Calculated properties

AuZn5(001) (P2_1/m), 11.3 Å film by DFT (r2SCAN) => mean distance to the nearest neighbour 2.636 Å, distance between the film's outermost nuclei 9.834 Å, shortest distance between two atoms 2.600 Å
SrMg2Ag (Cmcm), (001) surface, 4.2 Å film by DFT (r2SCAN) => work function 2.93 eV
InB4Sb5(100) (Imm2), 3.7 Å film by DFT (r2SCAN) => calculated band gap 1.17 eV
Hf2ZrNbN4(11-20) (P-6m2), 6.2 Å film by hybrid DFT (HSE06) (remark: doubtful: it includes the strain energy of another functional's geometry) => surface energy 2.39 J/m2
red lead (Pbam), manganese incorporated on the lead sublattice (Mn_Pb) (site 2 of 2), 1 in 12 by DFT (LDA) (remark: doubtful: the moment doesn't fit the electron count, so bands are partly filled on this k-mesh) => net spin moment of the cell 3.406 μB, largest spin moment on one atom 3.181 μB
CaAs2 (P2_1/m) by MACE-MPA-0 (machine-learned potential) => volume 22.9 Å³/atom
CoCu2Al (R3m) by PBEsol+DMFT => largest lasting moment of a d shell in the paramagnet 0.466 μB, largest instantaneous moment of a d shell 1.470 μB, mass enhancement of the quasiparticles 1.568
Nb4Ru4CN3 (I4mm) by DFT-PBEsol => longitudinal speed of sound in a polycrystal 7.366 km/s, transverse speed of sound in a polycrystal 4.125 km/s, elastic Debye temperature 600.0 K
AgTaN2 (I-42d) by vdW-DF3-opt1 => formation energy -0.57 eV/atom
CsNa2H3 (Immm) by DFT (r2SCAN) => volume 19.6 Å³/atom
CsRbY2Se4(11-20) (P-6m2), 4.2 Å film by hybrid DFT (HSE06) => calculated band gap 3.49 eV
YbNi2Ge2(100) (I4/mmm), 6.0 Å film by rev-vdW-DF2 (remark: doubtful: it includes the strain energy of another functional's geometry) => surface energy 1.45 J/m2
NbIr2Rh (P4/mmm), neutral carbon interstitial (C_i), 32-atom cell, from the pure elements by DFT (r2SCAN) => formation energy 1.56 eV
Mg6PtIn2 (P31m), Cd substituting for In, 1 in 12 by mBEEF => density of states within about 0.4 eV of the Fermi level 0.349 states/eV per atom
Zn3S2Se (P3m1), bismuth incorporated on the selenium sublattice (Bi_Se), 1 in 4 by DFT (LDA) (remark: doubtful: the moment doesn't fit the electron count, so bands are partly filled on this k-mesh) => net spin moment of the cell 0.556 μB, largest spin moment on one atom 0.254 μB
CoPt5(010) (Cmmm), 17.4 Å film by PBEsol+DMFT => largest lasting moment of a d shell in the paramagnet 1.832 μB, largest instantaneous moment of a d shell 2.022 μB